| Compound | Space group | Theory | Remark | BiNbO4–SbNbO4 mixing energy (Cmc21 endmembers as reference) [meV per atom] |
|---|---|---|---|---|
| BiSbNb2O8 | Cm | SevenNet-0 (machine-learned potential) | doubtful: the cell and its end members may not have kept one structure | -4.485 |